First-principles data

## the aqueous equilibrium [Hf(OH)6]²⁻ + H2O2 ⇌ [Hf(O2)(OH)4(H2O)]²⁻ + H2O, ligand, in any protonation state: peroxide
ωB97M-V/SMD//B3LYP-D4 with 12 explicit outer waters plus a DLPNO-CCSD(T) correction found without them results
remark: not checked against measurements, and ωB97M-V/SMD's mean absolute error on binding constants is 1.8 log units; a structure keeps a stray imaginary mode
log_10 K (25 °C): 6.8